Computed values

Calculations on the dissociation of adsorbed CH<sub>2</sub>C(C)CC(CH)CH<sub>2</sub> into adsorbed CH<sub>2</sub>C(C)CC(CH)CH and H on Ru(10-15) with harmonic transition-state theory on RPBE//rev-vdW-DF2 yield a decadic logarithm of the forward rate coefficient in s⁻¹ at 200 °C of 3.1, a decadic logarithm of the forward rate coefficient in s⁻¹ at 300 °C of 4.8, a decadic logarithm of the forward rate coefficient in s⁻¹ at 400 °C of 6.1 and a log10 of the reverse rate constant in s⁻¹ at 300 °C, per site at unit coverages of 7.5.
With harmonic transition-state theory on r2SCAN+rVV10//rev-vdW-DF2, we obtain for the reaction H2* + Cl* → HCl* + H* on Si-terminated TiSi(210) (axes b < c < a) (remark: the same calculation in rev-vdW-DF2 missed its lab check on barriers) a log10 of the forward rate coefficient in s⁻¹ per surface site at 200 °C, for unit coverages of the reactants of -1.4, a log10 of the forward rate coefficient in s⁻¹ per surface site at 300 °C, for unit coverages of the reactants of 1.0, a log10 of the forward rate coefficient in s⁻¹ per surface site at 400 °C, for unit coverages of the reactants of 2.7 and a log10 of the reverse rate constant in s⁻¹ at 300 °C, per site at unit coverages of 10.3.
With harmonic transition-state theory on RPBE//rev-vdW-DF2, we obtain for the reaction MoCp2Cl2* + SiH3* → MoCp2Cl* + SiH3Cl* on Mo(110) (remark: the barrier may be far too high, as the path may not begin at the reactant's lowest pose; only an estimate, as no saddle converged) a log10 of the forward rate coefficient in s⁻¹ per surface site at 200 °C, for unit coverages of the reactants of -6.7, a log10 of the forward rate coefficient in s⁻¹ per surface site at 300 °C, for unit coverages of the reactants of -3.2, a log10 of the forward rate coefficient in s⁻¹ per surface site at 400 °C, for unit coverages of the reactants of -0.7 and a log10 of the reverse rate constant in s⁻¹ at 300 °C, per site at unit coverages of -18.8.
With harmonic transition-state theory on r2SCAN+rVV10//rev-vdW-DF2, we obtain for the surface reaction H<sub>2</sub>O* + Cl* → HCl* + OH* on the Si-terminated Mo<sub>3</sub>Si(110) surface (remark: the same calculation in rev-vdW-DF2 missed its lab check on barriers) a log10 of the forward rate coefficient in s⁻¹ per surface site at 200 °C, for unit coverages of the reactants of 7.8, a log10 of the forward rate coefficient in s⁻¹ per surface site at 300 °C, for unit coverages of the reactants of 8.8, a log10 of the forward rate coefficient in s⁻¹ per surface site at 400 °C, for unit coverages of the reactants of 9.5 and a log10 of the reverse rate constant in s⁻¹ at 300 °C, per site at unit coverages of 12.2.
With harmonic transition-state theory on rev-vdW-DF2, we obtain for the decomposition of Co(CO)<sub>3</sub>(NO)* to Co(CO)<sub>3</sub>* + NO* on Si-terminated CoSi<sub>2</sub>(111) with an overlayer of 16.1 Si atoms nm⁻² (in-plane cell area 1.12 nm²) (remark: this method missed its lab check on clean surfaces' barriers) a decadic logarithm of the forward rate coefficient in s⁻¹ at 200 °C of 2.9, a decadic logarithm of the forward rate coefficient in s⁻¹ at 300 °C of 4.7, a decadic logarithm of the forward rate coefficient in s⁻¹ at 400 °C of 6.0, a log10 of the reverse rate constant in s⁻¹ at 300 °C, per site at unit coverages of 8.0 and a log10 of the reaction probability per gas-surface collision at 300 °C of -7.2.
With harmonic transition-state theory on rev-vdW-DF2, we obtain for the fragmentation of adsorbed SiCl<sub>2</sub>N(CH<sub>3</sub>)<sub>2</sub> into N(CH<sub>3</sub>)<sub>2</sub> and SiCl<sub>2</sub> adspecies on Si-terminated NiSi<sub>2</sub>(111) (remark: this method missed its lab check on barriers) a decadic logarithm of the forward rate coefficient in s⁻¹ at 200 °C of 6.9, a decadic logarithm of the forward rate coefficient in s⁻¹ at 300 °C of 7.7, a decadic logarithm of the forward rate coefficient in s⁻¹ at 400 °C of 8.3 and a log10 of the reverse rate constant in s⁻¹ at 300 °C, per site at unit coverages of 8.3.
Calculations on the dissociation of adsorbed CH<sub>3</sub>N(C)CH<sub>2</sub> into adsorbed CH<sub>3</sub>N(C)CH and H on Rh(111) with harmonic transition-state theory on r2SCAN+rVV10//rev-vdW-DF2 (remark: the same calculation in rev-vdW-DF2 missed its lab check on barriers; the slab's lower magnetic state isn't used) yield a decadic logarithm of the forward rate coefficient in s⁻¹ at 200 °C of 6.6, a decadic logarithm of the forward rate coefficient in s⁻¹ at 300 °C of 7.9, a decadic logarithm of the forward rate coefficient in s⁻¹ at 400 °C of 8.8 and a log10 of the reverse rate constant in s⁻¹ at 300 °C, per site at unit coverages of 7.5.
With harmonic transition-state theory on RPBE//rev-vdW-DF2, we obtain for the reaction SiOCH3* → CH3O* + Si* on Si-terminated NbSi2(10-12) a decadic logarithm of the forward rate coefficient in s⁻¹ at 200 °C of -0.3, a decadic logarithm of the forward rate coefficient in s⁻¹ at 300 °C of 1.7, a decadic logarithm of the forward rate coefficient in s⁻¹ at 400 °C of 3.2 and a log10 of the reverse rate constant in s⁻¹ at 300 °C, per site at unit coverages of 3.7.
With harmonic transition-state theory on RPBE//rev-vdW-DF2, we obtain for the dissociation of adsorbed Ta(N(CH<sub>3</sub>)<sub>2</sub>)4 into adsorbed Ta(N(CH<sub>3</sub>)<sub>2</sub>)3 and N(CH<sub>3</sub>)<sub>2</sub> on Al-terminated Al<sub>3</sub>Ta(110) (remark: the barrier may be too low, as DFT didn't follow the whole path) a decadic logarithm of the forward rate coefficient in s⁻¹ at 200 °C of 8.1, a decadic logarithm of the forward rate coefficient in s⁻¹ at 300 °C of 9.0, a decadic logarithm of the forward rate coefficient in s⁻¹ at 400 °C of 9.6 and a log10 of the reverse rate constant in s⁻¹ at 300 °C, per site at unit coverages of -4.5.
Calculations on SiHCl* → SiH* + Cl* on Ni/Si-terminated NiSi(111) with harmonic transition-state theory on optB88-vdW//rev-vdW-DF2 (remark: the same calculation in rev-vdW-DF2 missed its lab check on barriers) yield a decadic logarithm of the forward rate coefficient in s⁻¹ at 200 °C of 8.5, a decadic logarithm of the forward rate coefficient in s⁻¹ at 300 °C of 9.1, a decadic logarithm of the forward rate coefficient in s⁻¹ at 400 °C of 9.6 and a log10 of the reverse rate constant in s⁻¹ at 300 °C, per site at unit coverages of 2.0.
Calculations on the dissociation step *Ir(CO)<sub>2</sub> → *Ir(CO) + *CO on the (211) facet of Ir with harmonic transition-state theory on optB88-vdW//rev-vdW-DF2 (remark: the same calculation in rev-vdW-DF2 missed its lab check on barriers) yield a decadic logarithm of the forward rate coefficient in s⁻¹ at 200 °C of 12.2, a decadic logarithm of the forward rate coefficient in s⁻¹ at 300 °C of 12.3, a decadic logarithm of the forward rate coefficient in s⁻¹ at 400 °C of 12.4 and a log10 of the reverse rate constant in s⁻¹ at 300 °C, per site at unit coverages of 8.9.
Calculations on the reaction Ni(acac)2* → Ni(acac)* + acac* on Al/Ni-terminated NiAl(110) precovered with 1.8 acac per nm² (1.64 nm² cell, acac: acetylacetonate) with harmonic transition-state theory on optB88-vdW//rev-vdW-DF2 (remark: the same calculation in rev-vdW-DF2 missed its lab check on clean surfaces' barriers; DFT didn't follow the whole path; may be too fast, as any rise to the separated fragments isn't counted) yield a decadic logarithm of the forward rate coefficient in s⁻¹ at 200 °C of 7.7, a decadic logarithm of the forward rate coefficient in s⁻¹ at 300 °C of 8.6, a decadic logarithm of the forward rate coefficient in s⁻¹ at 400 °C of 9.2 and a log10 of the reactive sticking coefficient at 300 °C, neglecting site blocking by the layer of 0.0.
Calculations on the reaction CH2NC* → CH2* + CN* on N-terminated ε-TaN(10-11) with harmonic transition-state theory on rev-vdW-DF2 (remark: this method missed its lab check on barriers) yield a decadic logarithm of the forward rate coefficient in s⁻¹ at 200 °C of 3.8, a decadic logarithm of the forward rate coefficient in s⁻¹ at 300 °C of 5.5, a decadic logarithm of the forward rate coefficient in s⁻¹ at 400 °C of 6.7 and a log10 of the reverse rate constant in s⁻¹ at 300 °C, per site at unit coverages of -3.4.
With harmonic transition-state theory on optB88-vdW//rev-vdW-DF2, we obtain for c-C5H5(a) → c-[CCHCHCHCH](a) + H(a) on Ni(111) (remark: the same calculation in rev-vdW-DF2 missed its lab check on barriers) a decadic logarithm of the forward rate coefficient in s⁻¹ at 200 °C of 1.6, a decadic logarithm of the forward rate coefficient in s⁻¹ at 300 °C of 3.7, a decadic logarithm of the forward rate coefficient in s⁻¹ at 400 °C of 5.2 and a log10 of the reverse rate constant in s⁻¹ at 300 °C, per site at unit coverages of 9.1.
Calculations on decomposition of adsorbed SiH<sub>3</sub>SiH to adsorbed SiH<sub>3</sub> and adsorbed SiH on Co/Si-terminated CoSi(100) with harmonic transition-state theory on optB88-vdW//rev-vdW-DF2 (remark: the same calculation in rev-vdW-DF2 missed its lab check on barriers) yield a decadic logarithm of the forward rate coefficient in s⁻¹ at 200 °C of 9.0, a decadic logarithm of the forward rate coefficient in s⁻¹ at 300 °C of 9.7, a decadic logarithm of the forward rate coefficient in s⁻¹ at 400 °C of 10.2 and a log10 of the reverse rate constant in s⁻¹ at 300 °C, per site at unit coverages of 11.6.
With harmonic transition-state theory on r2SCAN+rVV10//rev-vdW-DF2, we obtain for the breakup of surface-bound Al(CH<sub>3</sub>CH(CH<sub>3</sub>)O)Cl<sub>2</sub> into surface-bound Al(CH<sub>3</sub>CH(CH<sub>3</sub>)O)Cl and one Cl adatom on aluminum-terminated gamma-TiAl(110) (remark: the same calculation in rev-vdW-DF2 missed its lab check on barriers; the slab's lower magnetic state isn't used) a decadic logarithm of the forward rate coefficient in s⁻¹ at 200 °C of 9.2, a decadic logarithm of the forward rate coefficient in s⁻¹ at 300 °C of 9.9, a decadic logarithm of the forward rate coefficient in s⁻¹ at 400 °C of 10.3, a log10 of the reverse rate constant in s⁻¹ at 300 °C, per site at unit coverages of 12.3 and a log10 of the reaction probability per gas-surface collision at 300 °C of 0.0.